* cubic indium phosphide in No. 216: r2SCAN0 theoretical minimum direct band gap 2.31 eV [measured: band gap = 1.29 eV (298 K)]
* RbSb in P212121, on the r2SCAN+rVV10 structure: evGW0 theoretical minimum direct band gap 1.56 eV [measured: band gap = 0.88 eV]
* cesium mercury sulfide Cs<sub>2</sub>Hg<sub>3</sub>S<sub>4</sub> in No. 72, structure from r2SCAN with the rVV10 vdW correction: PBE0 theoretical minimum direct band gap 3.58 eV [measured: band gap = 2.81 eV (direct)]
* cristobalite-type BPO4 in I-4, on the r2SCAN structure: LC-ωPBE theoretical minimum direct band gap 15.67 eV